Calculated properties

Task: estimate the DFT-LDA result for Sb(Ge) (site 2 of 5) in monoclinic Sn2Si3Ge5 [Cm, #8] (1 in 15) (remark: doubtful: it includes the strain energy of another functional's geometry).
Answer: substitution energy E_sub 0.65 eV

Q: What does MACE-MPA-0 (machine-learned potential) give for Cl(Se) (site 2 of 6) in monoclinic magnesium cadmium zinc selenide (MgCd4ZnSe6) [Pm, #6] (1 in 12)?
A: The substitution energy E_sub is 0.00 eV.

Task: estimate the PET-OMat-S (machine-learned potential) result for Sn(In) in rhombohedral indium aluminum sulfide (InAlS3) [R32, #155] (1 in 6).
Answer: substitution energy E_sub 0.77 eV

Q: What does DFT-LDA give for As(O) (7-fold site) in tetragonal cesium rubidium tantalum oxide (Cs2RbTaO8) [I-42m, #121] (1 in 16)?
A: The substitution energy E_sub is 2.61 eV.

Q: What does DFT (PBEsol) give for Cl substituting for O (site 5 of 6) in MgCdZnO3 [P3m1] (1 in 18) (remark: doubtful)?
A: The substitution energy E_sub is 1.70 eV.

Task: estimate the DFT-LDA result for Ge(Si) (site 4 of 4) in orthorhombic zirconium titanium silicide (ZrTiSi4) [Amm2, #38] (1 in 20) (remark: doubtful: it includes the strain energy of another functional's geometry).
Answer: substitution energy E_sub 0.24 eV

Q: What does r2SCAN+D3(BJ) give for Br(Se) in trigonal WSSe [P-3m1, #164] (1 in 8)?
A: The substitution energy E_sub is 1.51 eV.

Q: What does DFT (PBEsol) give for Ce substituting for Y in YRu2Si2 [I4/mmm] (1 in 5)?
A: The substitution energy E_sub is 0.28 eV.

Task: estimate the r2SCAN meta-GGA result for Nb substituting for W in tetragonal WSi2 [I4/mmm] (under +2% of biaxial strain in the (001) plane, 1 in 9) (remark: doubtful: it includes the strain energy of another functional's geometry).
Answer: substitution energy E_sub -0.49 eV

Task: estimate the revPBE result for Ga(Al) in cubic CoAl3 intermetallic [Pm-3m, #221] (1 in 24) (remark: doubtful: it includes the strain energy of another functional's geometry).
Answer: substitution energy E_sub 0.41 eV

Q: What does r2SCAN meta-GGA give for Ga(Ge) (site 1 of 12) in triclinic Ge6Si [P1, #1] (1 in 24) (remark: doubtful: it includes the strain energy of another functional's geometry)?
A: The substitution energy E_sub is 0.21 eV.

Task: estimate the PBE+D3(BJ) result for Zn(In) in trigonal indium gallium telluride (InGa3Te4) [P3m1, #156] (1 in 4).
Answer: substitution energy E_sub 0.38 eV

Task: estimate the MACE-MPA-0 (machine-learned potential) result for Cd substituting for Zn in B2 MnZn [Pm-3m] (1 in 16).
Answer: substitution energy E_sub 0.78 eV

Task: estimate the PET-OMat-S (machine-learned potential) result for As(Ge) (site 1 of 6) in trigonal SnSiGe2 [P3m1, #156] (1 in 18).
Answer: substitution energy E_sub 0.26 eV

Q: What does SevenNet-0 (machine-learned potential) give for Sn substituting for Al in Zr2AlN [P63/mmc] (1 in 8)?
A: The substitution energy E_sub is -0.33 eV.

Q: What does PET-OMat-S (machine-learned potential) give for Sn(Sb) (site 1 of 3) in a sheet of BiSb3Se2Te4 (1 in 6)?
A: The substitution energy E_sub is -0.19 eV.

Q: What does DFT (PBEsol) give for La(Sc) in double perovskite Ba2ScNbO6 (1 in 4)?
A: The substitution energy E_sub is 2.28 eV.

Task: estimate the rev-vdW-DF2 result for Ta(W) in hexagonal NbWSe2Te2 [P-6m2, #187] (1 in 4).
Answer: substitution energy E_sub -0.65 eV

Task: estimate the PBE+D3(BJ) result for N substituting for S in In4TeSe2S [P3m1] (1 in 4).
Answer: substitution energy E_sub 3.00 eV

Q: What does r2SCAN meta-GGA give for W(In) in rh-In2O3 (1 in 12) (remark: doubtful)?
A: The substitution energy E_sub is 1.82 eV.

Task: estimate the SevenNet-l3i5 (machine-learned potential) result for Nb(Ta) in hexagonal tantalum vanadium sulfide (TaVS4) [P-6m2, #187] (1 in 4) (remark: doubtful: it includes the strain energy of another functional's geometry).
Answer: substitution energy E_sub 0.13 eV

Q: What does SevenNet-0 (machine-learned potential) give for Te(P) (site 2 of 3) in tetragonal indium aluminum phosphide (In5AlP6) [P-4m2, #115] (1 in 12)?
A: The substitution energy E_sub is 0.25 eV.

Task: estimate the DFT (PBE) result for Sb(Ge) (site 3 of 11) in triclinic Ge11Si [P1, #1] (1 in 22) (remark: doubtful: it includes the strain energy of another functional's geometry).
Answer: substitution energy E_sub 0.38 eV

Task: estimate the DFT-LDA result for P(As) (site 4 of 4) in rhombohedral indium gallium arsenide (In3GaAs4) [R3m, #160] (1 in 16) (remark: doubtful: it includes the strain energy of another functional's geometry).
Answer: substitution energy E_sub -0.07 eV